Calculated properties

reaction H2* → 2 H* on Si-terminated tetragonal MoSi2(112) precovered with 14.5 O per nm², cell cross-section 1.24 nm^2 | rev-vdW-DF2 (remark: not checked against measurements; the surface itself rearranges; the layer has a lower arrangement that the search missed; may include a further rebuilding of the surface) | surface reaction energy ΔE, each adsorbate in its own cell: -1.08 eV
Si(100)(2×1) with H–Si–Si–H dimers after replacement of H by F to a coverage of 1.7 × 10¹⁴ atoms/cm², recoil ejection of F from the surface, outward normal impulse on an outermost fluorine atom bound to 1 surface silicon atom, recoil energy 6.778 eV, one trajectory in a 1.18 nm² simulation cell at 0 K | r2SCAN molecular dynamics | m(F) within the atomic spheres at t = 6.78 fs: 0.00 μB | m(F) within the atomic spheres at t = 14.87 fs: 0.00 μB | m(F) within the atomic spheres at t = 23.87 fs: 0.00 μB | m(F) within the atomic spheres at t = 35.87 fs: 0.44 μB | m(F) within the atomic spheres at t = 49.37 fs: 0.53 μB